Computed values

When an O dangling bond (backed by one Si) (charge -1; 5.5 Å into the amorphous SiO2 from the interface; nearest its centre are O at 0.0 Å, Si at 1.5 Å and O at 2.7 Å) in a stack of SiO2 on Si(001) under 1.5% biaxial tension is calculated with PBEsol on HSE06 geometries (remark: atoms' shifts narrowly missed their lab check; one small model of the interface), the defect-induced initial-state O 1s CLS of a single atom at 0.0 Å from the centre of the defect is -3.97 eV, the defect-induced initial-state Si 2p CLS of a single atom at 1.5 Å from the centre of the defect is -2.46 eV, the initial-state O 1s core-electron binding energy shift (ΔCEBE) induced by the defect on one atom lying 2.7 Å from its centre, the 3rd of 3 classes at that radius from highest to lowest value is -1.51 eV, the initial-state O 1s BE shift due to the defect for the atom with the 2nd highest of 3 distinct values 2.7 Å from its center is -1.43 eV, the initial-state contribution to the defect-induced O 1s binding-energy shift ΔE<sub>B</sub> of an individual atom 2.7 Å from the defect center (algebraically largest of 3 distinct shifts at that distance) is -1.35 eV and the defect-induced initial-state O 1s CLS of a single atom at 2.9 Å from the centre of the defect is -1.33 eV. When interstitial O (charge 0; 1.3 Å into the amorphous SiO2 from the interface; nearest its centre are O at 0.0 Å, O at 1.4 Å and Si at 1.7 Å) in a stack of (100)-oriented orthorhombic HfO<sub>2</sub> on amorphous SiO<sub>2</sub> is calculated with PBEsol on HSE06 geometries (remark: atoms' shifts narrowly missed their lab check; one small model of the interface), the defect-induced ΔE<sub>B</sub>(O 1s) (initial state, one atom 3.1 Å from the defect center, lower of 2 distinct values there) is -0.11 eV, the defect-induced initial-state O 1s binding-energy shift for one atom 3.1 Å from the defect center (higher-valued of 2 site types at that distance) is 0.02 eV, the defect-induced initial-state Hf 4f CLS of a single atom at 3.1 Å from the centre of the defect is -0.04 eV, the defect-induced initial-state O 1s CLS of a single atom at 3.2 Å from the centre of the defect is -0.05 eV, the defect-induced initial-state O 1s CLS of a single atom at 3.4 Å from the centre of the defect is 0.00 eV and the defect-induced initial-state O 1s binding-energy shift averaged over 2 atoms 3.6 Å from the defect center is -0.01 eV.